Simulation summary

Within RPBE//r²SCAN+rVV10, the removal of one surface atom as TiCl4(g) on initially bare tetragonal SrTiO3(001), SrO-ended, after adsorbing 14.9 HCl per nm² (1.21 nm² cell) (remark: not checked against measurements; a lower structure may exist; a rebuilt layer, which a real surface needn't reach; an upper bound) is found to have a removal energy at the easiest site found, with any ligands taken from the surface of 2.48 eV.
Within LC-ωPBE-D3(BJ)/SMD//B3LYP-D4, the cleavage of the Si-N bond in Si(OH)3-NHSiH3 (a Si3N4 model cluster) by aqueous F⁻ (6 further explicit waters, etchant at 1 mol/L, associative path) (remark: this method missed its lab check) is found to have a ΔG_RC relative to isolated reactants (T = 25 °C) of 9.6 kJ/mol, a Gibbs free energy of the first transition state (Si-F bond formation) relative to the separated reactants at 25 °C of 38.7 kJ/mol, a relative free energy ΔG of the adduct IM1 at 25 °C (separated reactants taken as zero) of 26.9 kJ/mol, a Gibbs free energy change from the isolated reactants to the second transition state (hydrogen transfer) at 25 °C of 47.9 kJ/mol, a relative Gibbs energy of the adduct INT2 (25 °C, separated reactants as zero) of 44.5 kJ/mol and a Gibbs energy of the third reaction intermediate (adduct) minus the summed Gibbs energies of the individual reactants at 25 °C of 29.5 kJ/mol.
The Al–F complex (Al_Ti–F_O) in anatase (titanium dioxide) (charge +1, spin 1/2, about C1 symmetry, nucleus: Al with 5 O at 1.84 to 1.94 Å and 1 F at 1.90 Å, part of the defect, 1.94 Å from the atom with the most spin) was studied in hybrid DFT (HSE06) (remark: a lower, rearranged state exists; the isotropic part lacks core polarization), where its a_iso(²⁷Al) equals -16.5 MHz and its ²⁷Al anisotropic hyperfine constant b (A∥ = a + 2b) equals 1.14 MHz.
The reaction O-Sn(iPr)(NMe2)2* + H2O → O-Sn(iPr)(NMe2)(OH)* + HNMe2 (co-reactant's ligand exchange; following O-H* + Sn(iPr)(NMe2)3 → O-Sn(iPr)(NMe2)2* + HNMe2; the grafted Sn is bonded to one O and one OH of the surface) on hydroxylated (0001) surface of wurtzite-type ZnO, bearing 5.6 bridging OH groups per square nanometre (1.08 nm² cell) was studied in transition-state theory on ωB97M-V//r²SCAN+rVV10 (remark: r2SCAN+rVV10 missed its lab check on barriers; a higher saddle may lie on the way; a lower path may exist; the barrier may be largely the molecule's release from another site; the polar slab has an unscreened field), where its lg(r/s⁻¹) per free surface site, gas → TS, 1 Torr, 200 °C equals 1.2, its lg(r/s⁻¹) per free surface site, gas → TS, 1 Torr, 300 °C equals 1.3, its lg(r/s⁻¹) per free surface site, gas → TS, 1 Torr, 400 °C equals 1.4, its log10 of the rate coefficient in s⁻¹ for crossing the barrier out of the adsorbed state at 100 °C equals -0.6, its log10 of the rate coefficient in s⁻¹ for crossing the barrier out of the adsorbed state at 200 °C equals 2.4 and its log10 of the rate coefficient in s⁻¹ for crossing the barrier out of the adsorbed state at 300 °C equals 4.3.
Within transition-state theory on RPBE//r²SCAN+rVV10, the ligand transfer F* + AlH(CH3)2 → H* + AlF(CH3)2, which hands H to a top Zr atom (originally bonded to 5 F and 3 O) on fluorinated monoclinic ZrO2(-111), with 18.0 F per nm² (1.33 nm² cell) (remark: r2SCAN+rVV10 missed its lab check on barriers; a higher saddle may lie on the way; a lower path may exist; the products lie above the transition state; the saddle may be that of another motion; the starting site has a lower form; the surface is metastable, as it has a lower form) is found to have a log10 of the unimolecular rate constant in s⁻¹ at 150 °C, adsorbed state to transition state of 7.1, a log10 of the unimolecular rate constant in s⁻¹ at 250 °C, adsorbed state to transition state of 8.1 and a log10 of the unimolecular rate constant in s⁻¹ at 350 °C, adsorbed state to transition state of 8.8.
The C–Sc complex (C_O–Sc_Hf) in HZO (No. 7) (polar orthorhombic phase, Hf and Zr in alternate (001) planes, charge 0, spin 1/2, on the O site with 2 Hf and 1 Zr at a mean 2.11 Å, about C1 symmetry, nucleus: Sc with 6 O at 2.03 to 2.28 Å and 1 C at 2.26 Å, part of the defect, 2.26 Å from the atom with the most spin) was studied in PBEsol on HSE06 geometries (remark: transition-metal guests' couplings missed their lab check; this charge is never the stable one), where its isotropic component of the ⁴⁵Sc hyperfine interaction equals -7.59 MHz and its b(⁴⁵Sc) (where A_∥ = a + 2b) equals 2.65 MHz.
Within r²SCAN+rVV10, one H2 molecule in a-LaAlO3 (at one cell's bottleneck, in a ring of 2 Al, 2 La and 4 O atoms, centred 1.79 Å from the nearest atom of the undisturbed glass, closest contact H to O 1.81 Å) (remark: a learned potential made the glass; for the intact gas, which may also react with the glass) is found to have a distance covered in the barrier-crossing hop of 6.1 Å, a greatest start-to-end displacement of an atom of the glass matrix in the activated hop of 0.2 Å, an activation energy for that single hop out of the shallower well (coarser computational settings) of 0.68 eV and a migration energy E_m for that individual jump from its deeper side, computed with coarser settings of 1.25 eV.
Within r²SCAN+rVV10//rev-vdW-DF2, the reaction Si2H6* → SiH3SiH2* + H* on Si-terminated TaSi2(10-12) precovered with 15.7 F per nm² (1.53 nm² cell) (remark: the same calculation in rev-vdW-DF2 missed its lab check on clean surfaces' barriers; the layer has a lower arrangement that the search missed; the surface itself rearranges; counts from the reactant's rearranged layer; the search may have missed a lower arrangement of the layer; may include a further rebuilding of the surface) is found to have a transition-state energy referenced to the vapour-phase reactant of 0.30 eV.
Within r²SCAN+rVV10, the reaction O-H* + O-Mn(iPr-amd)* → (O)2Mn* + HiPr-amd (later ligand exchange; following O-H* + Mn(iPr-amd)2 → O-Mn(iPr-amd)* + HiPr-amd; the grafted Mn is bonded to one O and one OH of the surface; iPr-amd = N,N'-diisopropylacetamidinato) on OH-terminated amorphous SiO2 (4.1 OH/nm²) (1.45 nm² cell) (remark: one patch of a glass that a learned potential made) is found to have a ΔE_ZPE of activation of -0.10 eV.
A K atom occupying a Mo lattice site in rhombohedral molybdenum disulfide was studied in r²SCAN+rVV10 with HSE06 band edges (remark: a charge may not be stable; a further charge may be stable), where its q_min (lowest stable charge state) equals -3 e.
a Si vacancy with added 3 H near the interface of SiO2 on the polar faces of 4H-SiC (0.7 Å into the 4H-SiC from interface 1, the Si face, (0001), of 4H-SiC against SiO2) was studied in hybrid DFT (HSE06) (remark: one site in one model; one charge is only metastable; the passivant doesn't stay bonded at the defect; the defect moves or rebonds away from this site; includes a wider rearrangement of the stack; its rebonding leaves an atom further out short of a bond; its depth differs with its charge; this method missed its lab check), where its (+5/+4) charge transition level above the VBM of 4H-SiC equals -0.28 eV, its (+4/+1) charge transition level above the VBM of 4H-SiC equals -0.11 eV and its (+3/+1) charge transition level above the VBM of 4H-SiC equals -0.74 eV.
N2H4* → NH2NH* + H* on Ru(10-15) with 2.4 nm⁻² of preadsorbed N,N'-dimethylacetamidinate (1.69 nm² cell, Me-amd: N,N'-dimethylacetamidinate) was studied in r²SCAN+rVV10//rev-vdW-DF2 (remark: the same calculation in rev-vdW-DF2 missed its lab check on clean surfaces' barriers; the barrier may be too high, as the path starts above the reactants' lowest state; the clean surface's cell may differ in width), where its transition-state energy relative to that on the clean surface, both referenced to the gas phase equals 0.75 eV.
Migration of the Pd interstitial in Ta4N3 (No. 139) (vacancy-ordered rock-salt structure) was studied in DFT (r2SCAN), where its net Bader charge of the Pd atom in the transition state equals -0.88 e, its transition-state palladium magnetic moment equals 0 Bohr magnetons, its transition-state relaxation volume equals 20.8 Å^3, its d_min(Pd-Ta) at the TS equals 2.25 Å and its d_min(Pd-N) at the TS equals 2.28 Å.
Within HSE06 on r²SCAN+rVV10 geometries, w-ZnS:Ca with Ca at 4.17% of cation sites (stress-free, one quasi-random Zn46Ca2S48 cell, uniform polarization reversal through the layered hexagonal structure) is found to have a theoretical band gap (at the transition state) of 2.65 eV.
An O atom (neighbours Zn at 1.88 Å (which has 4 O), Zn at 1.97 Å (4 O), Zn at 2.01 Å (4 O), Zn at 2.06 Å (4 O)) in Ga-Zn-O in the amorphous phase (Ga:Zn at. ratio 1:5) (defect-free, quenched sample 1, 1 eV broadening, energy scale calibrated to ZnO's measured peak) was studied in LAK with a full core hole on r²SCAN geometries (remark: such values missed their lab check; a learned potential made the glass), where its photon energy at which the O K-edge absorption cross section first reaches 0.25 Mb equals 531.74 eV, its E_centroid (O K-edge XAS, 528–548 eV) equals 538.56 eV, its O K-edge XAS peak position (1st of 3 peaks) equals 536.9 eV, its E_peak (O K-edge XAS, 2nd of 3 peaks) equals 542.8 eV and its photon energy at the 3rd of 3 O K-edge absorption maxima equals 545.3 eV.
One impact of a neutral 25 eV Ar atom on hydroxylated monoclinic HfO2 (-111) with terminal and bridging OH densities of 2.3 and 2.3 nm⁻², after substitution of Cl for OH at 3.1 nm⁻² (incident along the normal, on a line that passes 0.33 Å from Hf 1.4 Å below the top and 1.66 Å from O 0.9 Å below the top, slab at 0 K, depths below the host's highest atom, negative above it) was studied in r²SCAN molecular dynamics (remark: one trajectory, not a mean), where its projectile kinetic energy E_k at time 1.2 fs equals 25.04 eV, its projectile kinetic energy E_k at time 7.1 fs equals 25.07 eV, its projectile kinetic energy E_k at time 13 fs equals 25.06 eV, its projectile kinetic energy E_k at time 18.9 fs equals 24.34 eV, its projectile kinetic energy E_k at time 24.9 fs equals 17.34 eV and its projectile kinetic energy E_k at time 30.1 fs equals 1.62 eV.